When the (100) face of tetragonal GeO2 (6.7 Å thick film) is calculated with HSE06@PBE, the VBM depth below vacuum is 9.82 eV.
We ran WC on the (11-20) surface of MgCdZn3S5 (space group R3m) (3.8 Å film) and found that its VBM depth below vacuum is 6.16 eV.
When a freestanding sheet of rhombohedral InSe (space group No. 160) (thickness of 2 layers) is calculated with PBEsol+D3(BJ), the VBM depth below vacuum is 5.66 eV.
We ran r2SCAN meta-GGA on a sheet of HfSe2 (space group P63/mmc) (3 layers) and found that its VBM depth below vacuum is 6.18 eV.